First-principles data

formula & space group & theory & shear modulus [GPa] & Young modulus [GPa] \\
\hline
Hf(TeO₃)₂ & P2₁/c & r2SCAN+rVV10 & 43 & 107 \\
YTh₂Sn₂S₃ & I4/mmm & r2SCAN+rVV10 & 56 & 139 \\
Li2IrSb & F-43m & r2SCAN+rVV10 & 38 & 103 \\
ZrGe3 & Cmcm & r²SCAN & 73 & 179 \\
Ni₂Pt₃ & C2/m & r²SCAN & 82 & 219 \\
GeAs & Fm-3m & GGA-PBEsol & 49 & 124 \\
Ag2SnTe3 & Cmc21 & r2SCAN+rVV10 & 12 & 33 \\
MgFeCo₂ & Fm-3m & r²SCAN & 62 & 162 \\
Ti₄SiC₃ & R-3m & r²SCAN & 138 & 337 \\
Ho₂AgIn₃ & P3m1 & r²SCAN & 42 & 106 \\
CdSnTe2 & P3m1 & r2SCAN+rVV10 & 14 & 37 \\
PtV₂Se₆ & C2/m & r2SCAN+rVV10 & 23 & 58 \\
CaYNi₂H₆ & Fm-3m & GGA-PBEsol & 55 & 144 \\
MgAlNOF₆ & Ima2 & r2SCAN+rVV10 & 39 & 95 \\
HgZn₃Sb₈ & P2₁ & r²SCAN & 23 & 57 \\
FeTi₆SbO₁₆ & P2 & r2SCAN+U & 100 & 260 \\